According to Boltzmann transport with scattering in proportion to the density of states (r2SCAN's bands fitted to HSE06's, with spin-orbit coupling), Al2Si5As2 (P3m1) has a thermoelectric power of the undoped compound at 300 K, with relaxation time inversely proportional to the density of states of -203 μV K⁻¹, a thermopower at 300 K for electron doping of 10²⁰ cm⁻³ in the DOS scattering model of -138 μV K⁻¹ and a S (p = 10²⁰ cm⁻³, T = 300 K, τ⁻¹ ∝ DOS) of 74 μV K⁻¹.
According to Boltzmann transport with scattering in proportion to the density of states (r2SCAN's bands fitted to HSE06's, with spin-orbit coupling), LaScNi2Bi2 (P-4m2) (temperature: 300, bands: hse06) has a thermoelectric power of the undoped compound at 300 K, with relaxation time inversely proportional to the density of states of 307 μV K⁻¹.
At the Boltzmann transport with scattering in proportion to the density of states (r2SCAN's bands fitted to HSE06's, with spin-orbit coupling) level, LaScPd2BiSb (P-4m2) (temperature: 300, bands: hse06) shows a thermoelectric power of the undoped compound at 300 K, with relaxation time inversely proportional to the density of states of 235 μV K⁻¹.
At the Boltzmann transport with scattering in proportion to the density of states (r2SCAN's bands fitted to HSE06's, with spin-orbit coupling) level, NiHf3S6 (R-3) shows a thermoelectric power of the undoped compound at 300 K, with relaxation time inversely proportional to the density of states of -52 μV K⁻¹, a thermopower at 300 K for electron doping of 10²⁰ cm⁻³ in the DOS scattering model of -42 μV K⁻¹ and a S (p = 10²⁰ cm⁻³, T = 300 K, τ⁻¹ ∝ DOS) of -48 μV K⁻¹.
According to Boltzmann transport with scattering in proportion to the density of states (r2SCAN's bands fitted to HSE06's, with spin-orbit coupling), Mg5ZnSb4 (P3m1) (temperature: 300, bands: hse06) has a thermoelectric power of the undoped compound at 300 K, with relaxation time inversely proportional to the density of states of -21 μV K⁻¹.
At the Boltzmann transport with scattering in proportion to the density of states (r2SCAN's bands fitted to HSE06's, with spin-orbit coupling) level, ordered Hg0.5Cd0.5Te0.5Se0.5 (R3m) (temperature: 300, bands: hse06) shows a thermoelectric power of the undoped compound at 300 K, with relaxation time inversely proportional to the density of states of -129 μV K⁻¹.
At the scattering in proportion to the density of states in r2SCAN with spin-orbit coupling level, ordered Hg0.5Cd0.5Te (R3m) (temperature: 300) shows a thermoelectric power of the undoped compound at 300 K, with relaxation time inversely proportional to the density of states of -41 μV K⁻¹.
At the Boltzmann transport with scattering in proportion to the density of states (r2SCAN's bands fitted to HSE06's, with spin-orbit coupling) level, ordered Sn0.75Ge0.25 (Pna2_1) (temperature: 300, bands: hse06) shows a thermoelectric power of the undoped compound at 300 K, with relaxation time inversely proportional to the density of states of -121 μV K⁻¹.